Computed values

An O atom (bonded to 1 In, 2 Ga and 1 Zn at 1.85 to 2.40 Å) in amorphous InGaZnO4 (a-InGaZnO4) (pristine structure from quench run 8) was studied in LAK on r²SCAN geometries (remark: such values missed their lab check; a learned potential made the glass), where its electric quadrupole coupling constant C_Q of the O-17 nucleus equals 3.06 MHz.